DFT results

Formula	Space group	Case	Method	Result	experiment
ZnPdO₃	#148	-	DFT (r2SCAN)	magnitude of the O quadrupole coupling constant 7.20 MHz; O NQR frequency ν_NQR (highest line) 2.14 MHz	-
Sc3MgZr2	P4/mmm	-	DFT (r2SCAN)	rigidity modulus 30.5 GPa; modulus of elasticity 78.4 GPa; Poisson ratio 0.29; mass per unit volume 3.98 g/cm^3; bulk modulus of elasticity 61.2 GPa; universal anisotropy index A^U 1.5	-
Y₆GeAs₂Te₃	#12	-	r²SCAN+rVV10	shortest Y–Ge bond length 2.85 Å; shortest Y–As bond length 2.87 Å; shortest Y–Te bond length 3.12 Å	-
Ag2CuBrCl3	R-3m	-	r²SCAN+U	4d orbital population per Ag atom (occupied states) 9.8; occupied Ag 4d band centre relative to EF -2.44 eV; 3d orbital population per Cu atom (occupied states) 9.7; occupied Cu 3d band centre relative to EF -2.09 eV; 4p orbital population per Br atom (occupied states) 5.4; occupied Br 4p band centre relative to EF -2.74 eV	-
Ba₄BiAsO	#63	-	r²SCAN shifted to the HSE06 gap + SOC	calculated offset of the absorption onset above the band gap 0.15 eV; direct absorption onset at α = 10 μm⁻¹ 1.86 eV; absorption coefficient at 589 nm from direct transitions 18 per μm; ideal solar conversion efficiency of a 0.5 micron thick PV cell without phonon-assisted absorption 22.9 %	-
Pr₃RuO₇	#38	99Ru Mössbauer parameters	DFT (r2SCAN)	isomer shift at Ru nuclei with respect to a metallic Ru absorber 0.02 mm/s; Ru quadrupole coupling constant 0.68 mm/s; principal EFG component Vzz at the Ru site 8.72 ×10²¹ V/m²; ηQ(Ru) 0.09	-
TlFeMo2O8	Pnma	-	r²SCAN+U	unsigned on-site spin magnetic moment (Fe, w/ SOC) 4.03 Bohr magnetons	-
YHf₄Ru₅	#123	-	DFT (r2SCAN)	calculated bandgap 0.00 eV	-
Cs₂Li₂GeS₄	#2	-	r²SCAN+rVV10	effective hole mass parallel to a 1.1 m_0; effective hole mass 10° away from the [011̄] direction 14 m_0	-
Sr₂LaFe₃O₉	#164	-	r²SCAN+U shifted to the HSE06 gap	calculated offset of the absorption onset above the band gap 0.03 eV; direct absorption onset at α = 10 μm⁻¹ 0.71 eV; absorption coefficient at 589 nm from direct transitions 53 per μm; ideal solar conversion efficiency of a 0.5 micron thick PV cell without phonon-assisted absorption 20.5 %	-
SrTiO₃	#148	-	DFT (r2SCAN)	E_form -3.33 eV/atom	SrTiO3 (Pm-3m): formation enthalpy = -3.4839 eV/atom (298 K)
Sc₆O₅	#12	-	DFT (r2SCAN)	400–700 nm absorption cross section per volume of a sphere in water in the small-particle limit 43 μm²/μm³; 700–1350 nm absorption cross section per volume of a sphere in water in the small-particle limit 3.6 μm²/μm³	-
BaBeUN3	P21/m	-	DFT (r2SCAN)	E_form -1.37 eV/atom	-
Zr₂NbB₆	#191	-	DFT (r2SCAN)	ε″ (interband, 3 eV) 14; ε″ (interband, 5 eV) 9.5	-
Na2YAcF8	I-4m2	-	DFT (r2SCAN)	valence-band separation Ev1 − Ev2 0.02 eV	-
CaMn₂Si₂	#139	-	DFT (r2SCAN)	average net Bader charge per Ca atom 1.39 e; average net Bader charge per Mn atom 0.37 e; average net Bader charge per Si atom -1.07 e	-